a-InGaZnO (In:Ga:Zn = 3:1:1), O atom (bonded to 2 In, 1 Ga and 1 Zn; 3.80 Å from the defect) at interstitial H (charge -1; as H on metal; nearest metals In at 1.7 Å, In at 2.1 Å, In at 3.1 Å, In at 3.5 Å and Ga at 4.0 Å) by HSE06 on r2SCAN geometries (remark: such values missed their lab check; a learned potential made the glass; usually not the lowest form at this charge; includes a lasting rearrangement of the glass) → ¹⁷O C_Q -2.69 MHz
Cr-doped layered hexagonal AlN (41.7% of cation sites, layers held flat), no applied stress, one SQS realization with cell contents Al28Cr20N48 by DFT-LDA (remark: not checked against measurements; an electronic state is unsure) → a 3.304 Å, lattice constant c 4.035 Å
bare Mo(110), reaction HfCp(OMe)3 → Hf(C5H5)(OMe)2* + OMe* (HfCp(OMe)3 = (cyclopentadienyl)trimethoxohafnium), 1.12 nm² cell by RPBE//r2SCAN+rVV10 (remark: not checked against measurements) → reaction energy before product desorption, relative to the separated reactants, with the surface annealed -0.73 eV
aqueous-phase oxidation by H2O2 of the Si-H bond in silicon modeled as a SiH(SiH3)2-H cluster, with 3 extra water molecules treated explicitly, 1 mol L⁻¹ etchant, oxidation via a multistep mechanism by LC-ωPBE-D3(BJ)/SMD//B3LYP-D4 (remark: this method missed its lab check) → Gibbs energy change ΔG for forming the prereaction complex from the separated reactants at 25 °C 30.8 kJ mol⁻¹, ΔG of the adduct intermediate with respect to the separate reactants at 25 °C 114.5 kJ mol⁻¹, free energy of the second transition state (formation of the H-O bond with cleavage of the Si-H and O-O bonds) with respect to the isolated reactants at 25 °C 165.8 kJ mol⁻¹, ΔG of the product complex vs. separated reactants (25 °C) -385.9 kJ mol⁻¹
a-InGaZnO (In:Ga:Zn = 3:1:2), O atom (bonded to 3 In and 1 Zn; 2.76 Å from the defect) at an O vacancy holding one H (charge +1; as H on metal; the missing O was bonded to 3 In and 1 Zn; nearest metals Zn at 1.8 Å, In at 2.1 Å, In at 2.5 Å, In at 2.6 Å and Zn at 3.6 Å) by LAK on r2SCAN geometries (remark: such values missed their lab check; a learned potential made the glass; the sign means little, as η is near 1) → ¹⁷O C_Q 1.62 MHz
TiSi2 (Fddd), (101) surface, axes: 4.8 × 8.3 × 8.5 Å by RPBE//rev-vdW-DF2 (remark: not checked against measurements) → surface energy 1.7 J/m^2
4H-SiC, phosphorus–oxygen defect pair (P(Si)–O(i)), 4H polytype, charge 0, spin 1/2, on the hexagonal site of Si, about Cs symmetry, nucleus: Si with 4 C at 1.88 to 1.90 Å, 2.71 Å from the atom with the most spin, mean of 2 alike by DD-PBE0 on HSE06 geometries (remark: this charge is never the stable one) → spin density integrated over the atom's Voronoi cell 0.044 electrons
bare (110) face of tungsten, reaction aniline → C6H6N* + H* (by C-H scission), supercell area of 1.13 nm² by optB88-vdW//r2SCAN+rVV10 (remark: r2SCAN+rVV10 missed its lab check on barriers) → transition-state energy relative to the adsorbed state 0.90 eV, ΔE‡ relative to the separated reactants -2.01 eV
abstraction transition state of IrCl(CO)3(g) + H(g) → Ir(CO)3(g) + HCl(g), via the spin-doublet route by ωB97X-D3(BJ) → magnitude of the imaginary wavenumber 535 cm-1, r(Ir–H) for the extra bond linking the two reactants 1.85 Å, Mayer bond order (MBO) of the additional Ir–H bond linking the reactants 0.32, sum of Hirshfeld atomic charges Σq over the fragment from reactant 1 -0.06 e, α minus β electron population on the first reactant's atoms 0.93
In-doped rocksalt GaN with 4.17% of the cation sites substituted, no applied stress, one SQS realization with cell contents Ga46In2N48 by r2SCAN+rVV10 → mean Bader net atomic charge on gallium 1.76 e, mean Bader net atomic charge on indium 1.76 e, mean Bader net atomic charge on nitrogen -1.76 e
the gas-phase dissociation HfCl(OEt) → Hf(OEt) + Cl by PBE0-D3(BJ)//ωB97X-D3(BJ) (remark: not checked against measurements; the spin-orbit correction may lower a closed shell slightly too much) → dissociation energy at 0 K 5.14 eV
dissociation step *SiFN(CH3)2 → *N(CH3)2 + *SiF on the (100) facet of CoSi terminated by both Co and Si by harmonic transition-state theory on RPBE//rev-vdW-DF2 → log10 k_fwd (s⁻¹) at 200 °C 3.7, log10 k_fwd (s⁻¹) at 300 °C 5.4, log10 k_fwd (s⁻¹) at 400 °C 6.6, log10 of the backward rate constant in site⁻¹ s⁻¹ at 300 °C and unit coverages 7.2
reaction Ru(C6H6)(chd)* → Ru(cyclo[CH2CHCHCHCHCH])(C6H6)* + H* on Al-terminated RuAl(100), chd: 1,3-cyclohexadiene by harmonic transition-state theory on RPBE//rev-vdW-DF2 (remark: the barrier may be too low, as DFT didn't follow the whole path) → log10 of the backward rate constant in site⁻¹ s⁻¹ at 300 °C and unit coverages -2.5, log10 of the reaction probability per incident gas molecule at 300 °C -16.4
reaction CH3C(O)NCH2* + O* → CH3C(O)NCH* + OH* on the Ir(111) surface by r2SCAN+rVV10//rev-vdW-DF2 (remark: not checked against measurements) → energy change of the surface reaction, each species adsorbed on its own 0.43 eV
TiI4 adsorbed on amorphous Al2O3 with 7.2 OH per nm², coverage 0.90 per nm², intact by rev-vdW-DF2//r2SCAN+rVV10 (remark: not checked against measurements; partly dissociated, with a bond stretched by over 18%; one small patch, and a learned potential made the glass; the surface is metastable, as it has a lower form; a bond of the surface opens) → E_slab+ads − E_slab − E_ads,free -1.31 eV
Pt/a-HfO2/Pt junction with (111)-oriented electrodes, mean line of the regular Hf atoms 3 to 5.5 Å from the metal in the amorphous HfO2 in a stack by PBEsol on r2SCAN geometries (remark: one small model of the interface; the stack has a lower, rebuilt form; the frozen core made Hf's shifts 21% too large in test molecules) → standard deviation of the initial-state Hf 4f core-level shift across atoms 0.17 eV
a-Si3N4 with 4.3 NH2/nm² and 4.3 NH/nm², reaction tBuCOOH → O2CtBu* + H* (by O-H scission, opening one of the surface's Si-N bonds; tBuCOOH = pivalic acid), surface cell area 1.16 nm², p = 10 Pa by transition-state theory on r2SCAN+rVV10 (remark: this method missed its lab check on sticking probabilities; its edge-sharing tetrahedra may be unusually reactive; one patch of a glass that a learned potential made; the product can fall back, so it assumes a further step that takes 1 s; the slab has a lower form) → common logarithm of the net per-site reaction rate in s⁻¹ at 150 °C, competition from other reactions ignored 2.4, common logarithm of the net per-site reaction rate in s⁻¹ at 250 °C, competition from other reactions ignored -0.7, common logarithm of the net per-site reaction rate in s⁻¹ at 350 °C, competition from other reactions ignored -2.7, common logarithm of the net per-site reaction rate in s⁻¹ at 450 °C, competition from other reactions ignored -4.2
NbNiSi (Pnma), r2SCAN structure, axes b < a < c by LAK + Boltzmann transport with a constant mean free path (remark: not checked against measurements) → three-axis average of the transverse orbital MR at a field-mean free path product of 100 T nm 2.5 %, three-axis average of the transverse orbital MR at a field-mean free path product of 1000 T nm 56 %, longitudinal Lorentz-force magnetoresistance Δρ/ρ0 (three-axis mean, B × mean free path = 100 T nm) 1.6 %, longitudinal Lorentz-force magnetoresistance Δρ/ρ0 (three-axis mean, B × mean free path = 1000 T nm) 30 %
[Co(OH)3(H2O)]⁻(aq), distorted tetrahedral, quartet by ωB97M-V/SMD//B3LYP-D4 with no outer waters → bond order between cobalt and coordinated OH⁻ from Wiberg analysis 0.33, Wiberg bond index (WBI) of the Co–water bond 0.13
Si(100)-(2×1):H (one H on each dimer atom) with 0.8 H per nm² replaced by Cl, cell area 1.18 nm² by r2SCAN+rVV10 → average Bader charge on added Cl atoms coordinated to 1 Si -0.78 e, mean Cl-Si bond length for added Cl bonded to 1 Si 2.084 Å
adsorbate-free Ru (0001) facet, W atom (in Cl4W; bonded to 4 Cl, and to 3 Ru of the surface) of the adsorbed product of the step WCl5 → WCl4* + Cl*, surface coverage 0.99 nm⁻² by PBEsol ΔSCF on r2SCAN+rVV10 geometries (remark: not checked against measurements; the product may have lower forms; less sure for a transition metal in a compound) → work-function-corrected W 4f7/2 binding energy shift vs. W with 6 bonded F neighbours in WF6 vapour (Φ of the adsorbate-free surface added) -7.85 eV
Σ5 (210) symmetric tilt grain boundary about the [001] axis in L12 Al3Sc, with Mo substituting for Sc, 2.68 at/nm² of solute by DFT (r2SCAN) → minimum Mo-Al distance 2.65 Å, Δδn (normal expansion, relative to clean GB) -0.02 Å
gaseous GeCl4(py), name: tetrachloro(pyridine)germanium by binary-encounter-Bethe (BEB) theory on Hartree-Fock orbitals with an ωB97M-V threshold (remark: not checked against measurements) → electron-impact ionization rate constant (Maxwellian EEDF, Te = 2 eV) 4.1e-16 m³/s, electron-impact ionization rate constant (Maxwellian EEDF, Te = 3 eV) 4.1e-15 m³/s, electron-impact ionization rate constant (Maxwellian EEDF, Te = 5 eV) 3e-14 m³/s, electron-impact ionization rate constant (Maxwellian EEDF, Te = 10 eV) 1.7e-13 m³/s
gas-phase dissociative ionization e⁻ + SnCl2(PMe3) → SnCl(PMe3) + Cl⁺ + 2 e⁻ by ωB97M-V//ωB97X-D3(BJ) (remark: not checked against measurements) → thermodynamic threshold (T = 0 K) 17.02 eV
in-layer Li interstitial defect in free-standing ML 2H-WSe2 by hybrid DFT (HSE06) (remark: the same atoms are lower as another defect; not checked against measurements) → neutral defect formation energy referenced to bcc Li 3.37 eV
hydroxylated monoclinic ZrO2(-111) surface (4.5 bridging OH/nm²), surface Zr atom (bonded to 6 O, and to Cl of the adsorbate; 1.5 Å below the adsorbate-free surface's top heavy atom; one of 2 alike) beside the adsorbed product of the step O-H* + HfCl4 → O-HfCl3* + HCl, surface coverage 0.75 nm⁻² by r2SCAN+rVV10 (remark: the product may have lower forms) → min. Zr-O bond distance 2.04 Å, longest Zr-O bond distance 2.30 Å, substrate–adsorbate bond distance d(Zr–Cl) 2.77 Å
gaseous ZrCl4(OH2), name: aquatetrachlorozirconium by ωB97M-V//ωB97X-D3(BJ) (remark: not checked against measurements) → vertical ionisation energy (VIE) 11.27 eV, adiabatic ionisation energy 10.17 eV, electron affinity at the fixed neutral geometry 0.94 eV, adiabatic electron affinity (EA_a) 1.53 eV, first VDE of the corresponding monoanion 2.12 eV
perovskite SrTiO3:Hf (5 Hf_Ti per 8 f.u.), one special quasirandom structure, stress-free, space group P1, pseudo-cubic axes ordered a ≤ b ≤ c by PBEsol on r2SCAN+rVV10 geometries (remark: not checked against measurements) → site-averaged aa component of the Hf Born effective charge tensor 5.88 e, mean Born effective charge Z*bb of Hf 5.87 e, average Born effective charge of Hf along the c axis 6.16 e, site-averaged aa component of the O Born effective charge tensor -2.82 e, mean Born effective charge Z*bb of O -2.83 e, average Born effective charge of O along the c axis -2.90 e
am-InGaZnO4, O atom (neighbours Ga at 1.89 Å (which has 4 O), Zn at 1.98 Å (4 O), Zn at 2.07 Å (4 O), In at 2.24 Å (5 O); 3.23 Å from the defect) at an O vacancy (charge +2; the missing O was bonded to 1 In, 1 Ga and 1 Zn; nearest metals Zn at 2.0 Å, Ga at 2.3 Å, In at 2.5 Å, Ga at 3.1 Å and Ga at 3.3 Å) by DFT (r2SCAN) (remark: such values missed their lab check; a learned potential made the glass) → ¹⁷O C_Q -1.88 MHz, EFG asymmetry parameter η 0.50
Ta-doped 180° (010) domain wall (Ta on the Hf site) in the polar orthorhombic Pca2_1 phase of HfO2, defect at (0, 0, 0) of the nonpolar prototype cell, charge state +1, one per 53 Å² of a Pbca-type wall that reverses the tetragonal pattern and keeps polar-layer registry by LDA on r2SCAN+rVV10 geometries (remark: not checked against measurements; uncorrected for its images' field, which can attract the wall) → defect–domain-wall binding energy (positive = attractive) -0.003 eV, abs(E_domain 1 − E_domain 2) of the defect 0.000 eV
gaseous MoMe3, name: trimethylmolybdenum by ωB97M-V//ωB97X-D3(BJ) (remark: not checked against measurements; spin-contaminated) → electron affinity at the fixed neutral geometry 0.15 eV
polar Pca2₁ ZrO2 containing Ni on 9.38% of cation sites together with compensating O-site vacancies on 4.69% of O sites, zero stress, single Zr29Ni3O61 SQS, homogeneous polarization switching via Pbcm, O ions crossing the cation planes by r2SCAN+rVV10 → average anion displacement during polarization switching, measured against the cations 0.805 Å, effective anion charge averaged over the switching path -1.98 e